Compound; Space group; Method; Modulus of rigidity [GPa]; Young's modulus (Y) [GPa]
monoclinic yttrium selenide Y6Se11; Pm, #6; r2SCAN meta-GGA; 37; 96
orthorhombic potassium tin iodide; Pnma, #62; r2SCAN meta-GGA; 7; 18
monoclinic thallium niobium oxide TlNbO4; C2/c, #15; r²SCAN+rVV10; 42; 114
monoclinic TlRh2SbO6; C2/m, #12; r²SCAN+rVV10; 31; 80
hexagonal LaHgCd intermetallic; P6/mmm, #191; r2SCAN meta-GGA; 23; 61
YbLuGa4; Pmma; r2SCAN meta-GGA; 33; 85
tetragonal sodium zinc antimonide; P4/nmm, #129; r2SCAN meta-GGA; 15; 39
cubic vanadium manganese iron silicide VMnFeSi; F-43m, #216; DFT (PBE); 145; 365